Within rev-vdW-DF2, the Ni adatom defect in free-standing monolayer WSe₂ (2H phase) (remark: such values missed their lab check) is found to have a (+1/0) charge transition level above the VBM of -0.28 eV, a donor ionization energy (+1/0) of 1.88 eV and a CTL (+1/0) w.r.t. vacuum of -5.59 eV.
Within G0W0@r²SCAN + r²SCAN+rVV10 relaxation energies, interstitial H in 2H-MoS2 (P63/mmc) (remark: a charge may not be stable; not converged with the cell's size; not checked against measurements) is found to have a (+1/0) charge transition level above the VBM of 0.94 eV and an acceptor ionization energy (0/-1) of 1.06 eV.
Be on C's site in 4H-SiC (P63mc) (on the 2a site with 4 Si neighbours at a mean 1.89 Å) was studied in DD-RSH-CAM (remark: a charge may not be stable), where its (+1/0) charge transition level above the VBM equals 1.26 eV and its donor ionization energy (+1/0) equals 2.08 eV.
Within dielectric-dependent range-separated hybrid r²SCAN, a single chlorine atom adsorbed on a suspended GaSe monolayer (remark: such values missed their lab check) is found to have a (+1/0) charge transition level above the VBM of 1.68 eV, a donor ionization energy (+1/0) of 2.06 eV, a CTL (+1/0) w.r.t. vacuum of -5.11 eV, an acceptor ionization energy (0/-1) of 2.11 eV, a (0/-1) charge transition level below the CBM of 1.63 eV and a CTL (0/-1) w.r.t. vacuum of -4.68 eV.
Within r²SCAN+rVV10 with HSE06 band edges + a hydrogenic model with r²SCAN's band mass, Si_Te in α-GeTe (remark: spin-orbit coupling matters here, and is left out; this method missed its lab check) is found to have an acceptor ionization energy (0/-1) of 0.00 eV, a (0/-1) charge transition level below the CBM of 0.72 eV, a (-1/-2) charge transition level above the VBM of 0.00 eV and a (-1/-2) charge transition level below the CBM of 0.72 eV.
Within r²SCAN with HSE06 band edges, Ru_Ga in GaAs (remark: not converged with the cell's size; spin-orbit coupling matters here, and is left out; less sure for a partly filled d or f shell; a charge may not be stable) is found to have an acceptor ionization energy (0/-1) of 1.27 eV and a (0/-1) charge transition level below the CBM of 0.09 eV.
Sb on Ga's site in wurtzite GaN (P63mc) (in its lowest form at each charge) was studied in r2SCAN (remark: not checked against measurements), where its (+2/+1) charge transition level above the VBM equals 1.77 eV, its pressure coefficient of ε(+2/+1) − E_V equals 22 meV/GPa and its pressure coefficient of E_C − ε(+2/+1) equals 14 meV/GPa.
Within HSE06, interstitial Ti in diamond-cubic Ge (Fd-3m) (net spin 2 μB at charge +2 and 3 μB at charge +1) is found to have a (+2/+1) charge transition level above the VBM of 0.14 eV and a (+2/+1) charge transition level below the CBM of 0.65 eV.